Calculated properties

amorphous Si3N4 film surface with NH2 and NH site densities of 4.3 and 4.3 nm⁻², respectively, reaction N-H* + Ru(acac)3 → N-Ru(acac)2* + Hacac (Ru(acac)3 = tris(acetylacetonato)ruthenium), slab cell with a surface area of 2.33 nm²
functional: r2SCAN+rVV10
remark: its edge-sharing tetrahedra may be unusually reactive; one patch of a glass that a learned potential made; the slab has a lower form
Ru–N bond length of the newly formed bond in the product: 1.93 Å

AlN(0001), with NH2 on three in four of the top Al atoms and NH3 on the rest, reaction N-H* + Ru(EtCp)(dmpd) → N-Ru(EtCp)* + Hdmpd (Ru(EtCp)(dmpd) = (2,4-dimethylpentadienyl)(ethylcyclopentadienyl)ruthenium), 1.00 nm² cell
functional: r2SCAN+rVV10
remark: the polar slab has an unscreened field
Ru–N bond length of the newly formed bond in the product: 2.20 Å